Computed values

PBEsol ΔSCF on r2SCAN geometries predicts that Sn on Hf's site next to interstitial O in monoclinic HfO2 [P21/c] (charge +2, atom: Hf with 8 O at 2.04 to 2.26 Å, 2.3 Å from the defect) (remark: such values missed their lab check, which had only other elements; the frozen core may make Hf's shifts 10 to 20% too large) has an E_B(Hf 4f) − E_B(Hf 4f, perfect crystal) of 0.64 eV.
PBEsol ΔSCF on HSE06 geometries gives a Hf atom (bonded to 6 O at 2.06 to 2.29 Å; 0.0 Å from the defect's centre; 2.0 Å into the amorphous HfO2 from the interface) at a regular Hf atom (as a self-trapping site) (charge -1; spin moment 1 μB; 2.0 Å into the amorphous HfO2 from the interface) in a stack of non-crystalline HfO2 layer over a non-crystalline SiO2 underlayer (remark: atoms' shifts narrowly missed their lab check; one small model of the interface; the mean of any spin-split line; includes a wider rearrangement of the stack; the frozen core made Hf's shifts 21% too large in test molecules) a XPS binding-energy shift of Hf 4f from the same atom's defect-free value of -0.90 eV.
PBEsol ΔSCF on r2SCAN geometries predicts that Sc_Hf in ordered Hf0.5Zr0.5O2 [Pc] (polar orthorhombic phase, Hf and Zr in alternate (001) planes, charge -1, atom: Hf with 7 O at 2.05 to 2.26 Å, 3.5 Å from the defect) (remark: such values missed their lab check, which had only other elements; the frozen core may make Hf's shifts 10 to 20% too large) has an E_B(Hf 4f) − E_B(Hf 4f, perfect crystal) of -0.20 eV.
HSE06 ΔSCF predicts that a Hf atom (bonded to 7 O at 2.04 to 2.29 Å; 2.5 Å from the defect's centre; 1.4 Å into the orthorhombic Hf0.5Zr0.5O2 from the interface) at an O vacancy (charge +2; 0.7 Å into the amorphous SiO2 from the interface) in a stack of orthorhombic Hf0.5Zr0.5O2(100) on amorphous SiO2 (remark: atoms' shifts narrowly missed their lab check; one small model of the interface; the alloy is an ordered stand-in; atoms move off their sites; the frozen core made Hf's shifts 21% too large in test molecules) has a core-level Hf 4f binding-energy shift (relative to the mean line inside the orthorhombic Hf0.5Zr0.5O2 without the defect) of 0.72 eV.
PBEsol ΔSCF on HSE06 geometries predicts that a Hf atom (bonded to 5 O at 1.95 to 2.26 Å; 2.1 Å from the defect's centre; 0.4 Å into the amorphous HfO2 from the interface) at an O vacancy (charge 0; 0.3 Å into the amorphous Al2O3 from the interface) in a stack of non-crystalline HfO2 layer over a non-crystalline Al2O3 underlayer (remark: atoms' shifts narrowly missed their lab check; one small model of the interface; the frozen core made Hf's shifts 21% too large in test molecules) has an E_B − ⟨E_B⟩ for Hf 4f (average taken inside the amorphous HfO2 without the defect) of -0.40 eV, a Hf 4f binding energy shift due to initial-state effects, relative to the line averaged over the interior of the amorphous HfO2 before the defect is introduced of -0.25 eV and a final-state relaxation component of the hafnium 4f photoemission shift from the average line inside the amorphous HfO2 before the defect is introduced of -0.15 eV.
LAK ΔSCF on r2SCAN geometries predicts that a Hf atom (bonded to 6 O at 1.98 to 2.21 Å; 2.1 Å from the defect's centre; 5.4 Å into the amorphous HfO2 from the electrode's outer plane) at an O vacancy (4.2 Å into the amorphous HfO2 from the electrode's outer plane) in a stack of amorphous HfO2 between TiN(001) electrodes with 5.2 more O per nm² (remark: atoms' shifts narrowly missed their lab check; one small model of the interface; the stack has a lower, rebuilt form; includes a wider rearrangement of the stack; the shift's zero is unsure by a few tenths of an eV; the frozen core made Hf's shifts 21% too large in test molecules) has a Hf 4f core-level shift relative to the mean binding energy 3 to 5.5 Å from the metal in defect-free amorphous HfO2 of -0.15 eV.
HSE06 ΔSCF gives a Hf atom (bonded to 5 O at 1.90 to 2.14 Å; 5.7 Å into the amorphous HfO2 from the interface) in a stack of non-crystalline HfO2 layer over a non-crystalline In2O3 underlayer (remark: atoms' shifts narrowly missed their lab check; one small model of the interface; the frozen core made Hf's shifts 21% too large in test molecules) a Hf 4f BE shift (reference: mean peak position inside the amorphous HfO2 film) of -0.25 eV.